DFT results

| Compound | Space group | Functional | Result |
|---|---|---|---|
| SrPt<sub>2</sub>In<sub>2</sub> | C2/m | r²SCAN | nearest neighbours (Pt–In) 2.72 Å; nearest neighbours (Sr–Pt) 3.12 Å |
| Sr6Sn2Si | P-62m | r²SCAN | computed band gap with spin-orbit coupling 0.00 eV |
| RaPa(PO<sub>4</sub>)<sub>2</sub> | C2/c | r²SCAN | electron density of states mass 37 m_e; effective density of conduction states at 300 K 5.7e+21 per cm³; distance to the next conduction band of its spin 0.00 eV; hole density of states mass 29 m_e; effective density of valence states at 300 K 4e+21 per cm³ |
| Mg6Rh2Pd | P-3m1 | r²SCAN | resistivity times mean free path along worst axis 22.1 ×10⁻¹⁶ Ω m² |